Compound, Space group, Theory, Result
LaAu4In2, I4/mmm, r2SCAN meta-GGA, absolute value of eQV_zz/h at the gold nucleus 29.1 MHz; highest ν_NQR(Au) 14.6 MHz
EuIr3Ge7, R-3c, r2SCAN meta-GGA, absolute value of eQV_zz/h at the iridium nucleus 165 MHz; highest ν_NQR(Ir) 89.3 MHz
Hf3NiIr2GaAl2, Amm2, r2SCAN meta-GGA, absolute value of eQV_zz/h at the iridium nucleus 877 MHz; highest ν_NQR(Ir) 442 MHz
Ba2Hg(BO3)2, C2/m, r2SCAN meta-GGA, absolute value of eQV_zz/h at the mercury nucleus 443 MHz; highest ν_NQR(Hg) 224 MHz; principal EFG component Vzz at the B site 2.72 ×10²¹ V/m²; absolute value of eQV_zz/h at the boron nucleus 2.67 MHz; highest ν_NQR(B) 1.34 MHz
ordered Mg0.5Hg0.5Te, R3m, r²SCAN+rVV10, absolute value of eQV_zz/h at the mercury nucleus 2.01 MHz; highest ν_NQR(Hg) 1.00 MHz
LiAg2AuBr6, P1, r²SCAN+rVV10, absolute value of eQV_zz/h at the gold nucleus 69.5 MHz; highest ν_NQR(Au) 36.7 MHz
CoIrCl6, P1, r²SCAN+U+rVV10, absolute value of eQV_zz/h at the iridium nucleus 91.9 MHz; highest ν_NQR(Ir) 49.4 MHz
RbAuI6, P-1, r²SCAN+rVV10, absolute value of eQV_zz/h at the gold nucleus 173 MHz; highest ν_NQR(Au) 91.2 MHz